First-principles data

* RbOsF6 [R-3m]: r2SCAN meta-GGA volume 16.5 Å³/atom
* tetragonal Mn2OSe [I-42d]: PET-OMat-S (machine-learned potential) (remark: not the ground state) lowest optical phonon at the zone centre (negative if imaginary) 67.32 cm⁻¹